DFT results

Q: What does TASK give for alpha-La2WO6 ((001) plane strained biaxially by -1.5%) (remark: doubtful)?
A: The hole mass (harmonic mean over directions) is 2.610 m_e.

Task: estimate the LDA result for C6H6N4O2 in P-1 (at 2 GPa) (remark: doubtful).
Answer: hole mass (harmonic mean over directions) 4.654 m_e

Q: What does GGA-PBEsol give for Cl1 Cs1 O2 in Cmcm ((100) plane strained biaxially by -3%)?
A: The hole mass (harmonic mean over directions) is 1.951 m_e, the energy relative to the unstrained cell is 2.606 meV/atom and the mean in-plane stress, positive in tension is -0.520 GPa.

Q: What does optB88-vdW give for ordered Cd0.4Mg0.6S0.6Se0.4 in Imm2 ((010) plane strained biaxially by -0.8%)?
A: The hole mass (harmonic mean over directions) is 0.500 m_e.